[PBEsol] ZnO constrained to the flat-layered hexagonal structure and containing 4.17% Na on a cation basis plus compensating V_O on 2.08% of the O sublattice, fully relaxed Zn₄₆Na₂O₄₇ supercell, one special quasi-random structure (remark: the same calculation in HSE06 missed its lab check): theoretical E_gap (counting any defect levels) = 0.78 eV
[HSE06-D3(BJ)//r2SCAN+rVV10] bare siloxane-terminated α-quartz SiO₂(0001), reaction GaMe3 → GaMe2* + Me* (dissociative adsorption), A_cell = 1.44 nm² (remark: not checked against measurements): adsorption energy E_ads of the reactant (negative = exothermic) = -0.56 eV
[r2SCAN] regular Si-Si bond near the SiO₂/Si(001) interface with an N atom added, within non-crystalline SiO₂, 0.2 Å from interface no. 2 (remark: one site in one model; not checked against measurements): detachment energy of nitrogen as a free atom, with the charge state staying at 0 = 5.13 eV, binding energy relative to an isolated N atom with the Fermi level at Si midgap (positive = bound) = 5.13 eV, energy required to remove N as a free atom with EF at the bottom of the Si conduction band = 5.13 eV
[LC-ωPBE-D3(BJ)/SMD//B3LYP-D4] solution reaction HF + Si(OH)₃(SiH(SiH₃)₂) → SiF(OH)₃ + SiH₂(SiH₃)₂ (solvent: water), undissociated solutes at 1 mol L⁻¹ in pure water, no explicit solvent molecules (remark: checked against only a few measurements; the continuum hydrates HF too weakly): G(products) − G(reactants) at 25 °C = -138.5 kJ/mol